DFT results

Q: What does r²SCAN give for manganese substituting for silicon (Mn_{Si}) in chalcopyrite magnesium silicon arsenide (on 1 of 8 sublattice sites)?
A: The energy of substitution is 0.97 eV.

Q: What does HSE give for platinum substituting for cobalt (Pt_{Co}) in CoNi3Al4 in C2/m (on 1 of 4 sublattice sites) (remark: doubtful: it includes the strain energy of another functional's geometry)?
A: The energy of substitution is -1.11 eV.